- crystalline HfMg/a-ZrO₂ gate stack: r²SCAN (remark: a learned potential made the glass) workfunction of the detached gate metal 3.718 eV, unrelaxed interfacial separation energy per unit area 3.734 J/m^2
- NiAl(110) on CuGaO₂(011̄2): r2SCAN+rVV10 (remark: this method failed a lab check: work of separation) work per unit area to separate the interface into two free surfaces 1.44 J/m^2
- amorphous Si0.6Al0.4O1.8 on GaN: r²SCAN (remark: a learned potential made the glass) insulator density 2.327 g/cm3, electronic dielectric constant of the gate insulator 2.228
- Ni₃Si/diamond(111): r²SCAN specific interface energy γi 2.66 J/m^2
- CuInS₂(110) on an AlAs(110) substrate: r2SCAN+rVV10 with HSE06 band edges (remark: this method missed its lab check) electron barrier from AlAs into CuInS₂ -0.89 eV
- In0.125Al0.875As0.375P0.625/In0.0625Al0.4375Ga0.5As0.5P0.5 on GaAs(001): HSE06 with spin–orbit coupling electron barrier from In₀.₁₂₅Al₀.₈₇₅As₀.₃₇₅P₀.₆₂₅ into In₀.₀₆₂₅Al₀.₄₃₇₅Ga₀.₅As₀.₅P₀.₅ 0.203 eV, hole barrier from In₀.₁₂₅Al₀.₈₇₅As₀.₃₇₅P₀.₆₂₅ into In₀.₀₆₂₅Al₀.₄₃₇₅Ga₀.₅As₀.₅P₀.₅ -0.274 eV, theoretical Eg(In₀.₁₂₅Al₀.₈₇₅As₀.₃₇₅P₀.₆₂₅) 1.955 eV, theoretical Eg(In₀.₀₆₂₅Al₀.₄₃₇₅Ga₀.₅As₀.₅P₀.₅) 1.885 eV
- largely disordered Y₃Ti/a-ZrO₂ gate stack, with 7 O/nm² at the interface: r2SCAN with HSE06 band edges (remark: a learned potential made the glass; doubtful) Schottky barrier Φp 4.394 eV
- F-43m YNiSb(110) on F-43m GaN(110): r2SCAN+rVV10 work per unit area to separate the interface into two free surfaces 1.98 J/m^2, minimum interfacial distance 2.06 Å, dipole potential step across the interface -0.85 eV
- Cu₂SiS₃(010) on Si(100): r2SCAN+rVV10 work per unit area to separate the interface into two free surfaces 1.22 J/m^2, minimum interfacial distance 2.17 Å, dipole potential step across the interface 0.44 eV
- ScAl₃(110) on triclinic HfZrO₄(101) [baddeleyite (-101)]: r2SCAN+rVV10 (remark: this method failed a lab check: work of separation) work per unit area to separate the interface into two free surfaces 1.66 J/m^2
- ZnGeAs₂(100) on a GaAs(100) substrate, fit 2: r2SCAN+rVV10 (remark: not checked against measurements) hole barrier from ZnGeAs₂ into GaAs 0.12 eV, electron barrier from GaAs into ZnGeAs₂ -0.21 eV
- P-421c Pd4Se(110) on R-3m RbLaS2(0001): r2SCAN+rVV10 minimum interfacial distance 2.38 Å, dipole potential step across the interface 4.00 eV
- junction between CaTiO₃ and KₓNa₁₋ₓTaO₃ (x = 0.5) on AgTaO₃(001): a dielectric-dependent hybrid with spin–orbit coupling hole barrier from CaTiO₃ into K₀.₅Na₀.₅TaO₃ 0.252 eV, theoretical Eg(CaTiO₃) 3.793 eV, theoretical Eg(K₀.₅Na₀.₅TaO₃) 3.979 eV
- SiC(110) [F4̄3m] on YNiBi(110): r2SCAN+rVV10 work per unit area to separate the interface into two free surfaces 2.52 J/m^2, minimum interfacial distance 2.00 Å, dipole potential step across the interface 1.28 eV
- a-Ti₀.₇Al₀.₃O₁.₈₅/InGaP₂ interface: r2SCAN with hybrid band edges (remark: a learned potential made the glass; this method failed its lab check) conduction band discontinuity (barrier for electrons) 0.91 eV, valence band discontinuity (barrier for holes) 2.639 eV
- Ga₂AsP(112) [zincblende (110)] on Si(110), fit 2: r2SCAN+rVV10 reversible work per unit area to separate the interface into two free surfaces 2.69 J/m^2, minimum distance across the interface 2.29 Å, potential energy step across the interfacial dipole layer -0.21 eV